First-principles data

DFT (LDA) predicts that a 2D slab of rhombohedral molybdenum disulphide (2 layers) (remark: doubtful) has an electron affinity χ of 4.37 eV. Measurements on MoS2 (P63/mmc) find an electron affinity of 4 eV.
DFT-r2SCAN gives a (100)-oriented surface of gallium aluminum antimonide GaAl$_4$Sb$_5$ (space group Imm2, orthorhombic) (4.3 Å film) an electron affinity χ of 3.66 eV.
HSE03 gives wurtzite indium phosphide(10$\bar{1}$0) (3.6 Å film) an electron affinity χ of 3.35 eV. Experimentally, InP (F-43m) has an electron affinity of 4.4 eV (approximate value).
revPBE predicts that a 2D slab of MoW$_3$S$_4$Se$_4$ (remark: doubtful) has an electron affinity χ of 3.89 eV.
DFT (LDA) gives a 2D slab of tungsten molybdenum oxide WMo$_3$O$_{12}$ (space group Cm, monoclinic) (1 layer) (remark: doubtful) an electron affinity χ of 7.74 eV.
DFT-r2SCAN predicts that ZrGe$_2$SiO$_8$(010) (space group Cmmm, orthorhombic) (9.6 Å film) has an electron affinity χ of 4.72 eV.
r2SCAN+D3(BJ) predicts that a sheet of Hf2ZrS4Te2 (space group C2/m) (1 layer) has an electron affinity χ of 5.03 eV.
DFT-PBEsol predicts that a (001)-oriented slab of barium lanthanum hafnium oxide BaLa$_2$HfO$_6$ (about 9 Å thick (on the ordered crystal's own axes), with Sc for the outermost La) has an electron affinity χ of 2.23 eV.
DFT-PBEsol predicts that the (11-20) surface of InGaSb2 (space group P3m1) (11.1 Å film) has an electron affinity χ of 3.89 eV.
DFT-PBEsol gives the (101) surface of Bi2O2Se (space group I4/mmm) (11.2 Å film) an electron affinity χ of 3.20 eV.
DFT-PBE gives In$_4$NP$_2$As(11$\bar{2}$0) (space group R3m, rhombohedral) (10.2 Å film) an electron affinity χ of 4.58 eV.
DFT-PBEsol predicts that a (100)-oriented surface of magnesium zinc telluride Mg$_2$Zn$_3$Te$_5$ (space group Imm2, orthorhombic) (8.8 Å film) has an electron affinity χ of 3.37 eV.
PBEsol+D3 gives SnGeO$_4$(001) (space group I4$_1$/a, tetragonal) (5.5 Å film) an electron affinity χ of 6.48 eV.
r2SCAN+rVV10 predicts that a 2D slab of chromium tribromide (CrBr$_3$) (space group R$\bar{3}$, rhombohedral) (2 layers) has an electron affinity χ of 4.86 eV.
DFT-PBEsol predicts that a (010)-oriented surface of scandium copper indium oxide ScCu$_3$In$_2$O$_6$ (space group C2/m, monoclinic) (9.8 Å film) has an electron affinity χ of 3.75 eV.
PBE0@PBE gives Al$_2$Ge$_2$O$_7$(001) (space group C2/c, monoclinic) (13.7 Å film) an electron affinity χ of 3.58 eV.
DFT (LDA) gives GeTiO$_4$(100) (space group P$\bar{4}$2$_1$m, tetragonal) (9.1 Å film) an electron affinity χ of 6.21 eV.
DFT (LDA) gives scheelite hafnium germanate(001) (5.2 Å film) an electron affinity χ of 4.27 eV.
DFT-PBE predicts that the (11-20) surface of LiCrPBr (space group P3m1) (7.0 Å film) has an electron affinity χ of 4.36 eV.
HSE06@PBE gives a (111)-oriented surface of calcium fluoride (CaF$_2$) (space group Fm$\bar{3}$m, cubic) (6.4 Å film) an electron affinity χ of 1.26 eV.
HSE06@PBE gives the (11-20) surface of wurtzite GaP (space group P63mc) (7.8 Å film) an electron affinity χ of 3.54 eV. Experiment gives GaP (cubic, F-43m) an electron affinity of 4 eV.
DFT-PBE gives a (100)-oriented surface of cadmium mercury sulfide CdHg$_4$S$_5$ (space group I$\bar{4}$m2, tetragonal) (4.2 Å film) an electron affinity χ of 4.35 eV.
HSE06@PBE predicts that a sheet of Bi2Sb2SeS3Te2 has an electron affinity χ of 4.54 eV.
DFT-HSE06 gives SnGeSeTe(11$\bar{2}$0) (space group R3m, rhombohedral) (10.6 Å film) an electron affinity χ of 4.09 eV.
PBE+D3 gives a 2D slab of rhombohedral antimony triselenide (2 layers) an electron affinity χ of 4.98 eV. Measurements on Sb2Se3 (Pnma) find an electron affinity of 4.15 eV.
DFT-PBEsol gives a 2D slab of molybdenum ditelluride (MoTe$_2$) an electron affinity χ of 3.73 eV.
DFT-PBEsol gives wurtzite aluminum arsenide(11$\bar{2}$0) (6.0 Å film) an electron affinity χ of 4.54 eV. Experiment gives AlAs (F-43m) an electron affinity of 3.5 eV (approximate value).
RPBE predicts that a (100)-oriented surface of zinc metastannate (ZnSnO$_3$) (space group C2/m, monoclinic) (12.6 Å film) has an electron affinity χ of 5.30 eV.
DFT-PBE gives Ga$_2$AlAsSb$_2$(100) (space group Imm2, orthorhombic) (8.5 Å film) an electron affinity χ of 4.13 eV.
PBE+rVV10L predicts that a (001)-oriented surface of zirconium germanate (ZrGeO$_4$) (space group I4$_1$/a, tetragonal) (7.9 Å film) has an electron affinity χ of 3.70 eV.
DFT-PBEsol predicts that a (010)-oriented surface of gallium aluminum nitride GaAl$_2$N$_3$ (space group Imm2, orthorhombic) (14.1 Å film) has an electron affinity χ of 3.37 eV.
HSE06@PBE predicts that beta-germanium nitride(0001) (space group P6$_3$/m, hexagonal) (6.2 Å film) has an electron affinity χ of 4.83 eV.